First-principles data

MgCu5 [C2/m, no. 12], (100) surface, 15.5 Å film by WC (remark: doubtful: it includes the strain energy of another functional's geometry) -> surface energy 2.15 J m-2
PdAu6In2 [C2/m, no. 12], (010) surface, 6.2 Å film by HSE06 hybrid DFT (remark: doubtful: it includes the strain energy of another functional's geometry) -> surface energy 0.98 J m-2
MgTl2Cl4 [C2/m, no. 12], (110) surface, 10.8 Å film by HISS (remark: doubtful: it includes the strain energy of another functional's geometry) -> surface energy 0.14 J m-2
Ti7Sn4 [R-3m, no. 166], (10-11) surface, 9.5 Å film by HSE06 hybrid DFT (remark: doubtful: it includes the strain energy of another functional's geometry) -> surface energy 1.75 J m-2
Mn2Fe2Co [R-3m, no. 166], (10-11) surface, 6.3 Å film by MACE-MPA-0 (machine-learned potential) -> surface energy 2.89 J m-2
Sc4RhInGa2 [R-3m, no. 166], (11-20) surface, 7.1 Å film by r2SCAN meta-GGA -> surface energy 1.16 J m-2
V4Cr [R-3m, no. 166], (10-11) surface, 6.9 Å film by HSEsol (remark: doubtful: it includes the strain energy of another functional's geometry) -> surface energy 3.19 J m-2
Bi2O3 [Pbcn, no. 60], (010) surface, 7.8 Å film by DFT-LDA (remark: doubtful: it includes the strain energy of another functional's geometry) -> surface energy 0.37 J m-2
delafossite AgAlO2 [R-3m, no. 166], (10-10) surface, 4.2 Å film by r2SCAN meta-GGA -> surface energy 2.52 J m-2
Tl2WBr6 [I4/m, no. 87], (101) surface, 5.9 Å film by r2SCAN meta-GGA -> surface energy 0.07 J m-2
Rb2CaBr4 [C2/m, no. 12], (110) surface, 8.2 Å film by r2SCAN meta-GGA -> surface energy 0.21 J m-2
Sr2Cu2CoO2Se2 [I4/mmm, no. 139], (100) surface, 5.8 Å film by r2SCAN meta-GGA (remark: doubtful: it includes the strain energy of another functional's geometry) -> surface energy 0.84 J m-2
InAl2AsSb2 [Imm2, no. 44], (010) surface, 19.4 Å film by HISS (remark: doubtful: it includes the strain energy of another functional's geometry) -> surface energy 0.67 J m-2
BaCaZnIn [F-43m, no. 216], (110) surface, 11.1 Å film by HSE06 hybrid DFT (remark: doubtful: it includes the strain energy of another functional's geometry) -> surface energy 0.49 J m-2
CoAu8 [I4/mmm, no. 139], (100) surface, 17.4 Å film by EAM (force field) (remark: not the ground state) -> surface energy 1.18 J m-2
CaAuGa [C2/m, no. 12], (001) surface, 10.7 Å film by HSE06 hybrid DFT (remark: doubtful: it includes the strain energy of another functional's geometry) -> surface energy 0.60 J m-2